{"formula": "BeB10CAs2", "sg": "Cm", "xc": "HSE06", "computed bandgap energy [eV]": 3.13}
{"formula": "TiAl6Li3Cs5F30", "sg": "Cm", "xc": "r2SCAN", "computed bandgap energy [eV]": 5.31}